DFT results

At the HSE06 level, mobile holes (h⁺) in ordered Sb2Se0.75S2.25 (space group P-1, #2) shows a S (600 K, doping 1e+18 cm⁻³) of 676 μV K⁻¹, a S (600 K, doping 1e+19 cm⁻³) of 478 μV K⁻¹, a S (600 K, doping 1e+20 cm⁻³) of 282 μV K⁻¹ and a S (600 K, doping 1e+21 cm⁻³) of 108 μV K⁻¹.

According to r2SCAN, VAu4 (space group I4/m) (at 300 K) has a cubic-to-harmonic force ratio in percent at classical thermal displacements of 22, a percentage of the inverse lifetime of heat-carrying phonons due to four-phonon collisions of 13 and a percentage contribution of tunneling to thermal conductivity of 6.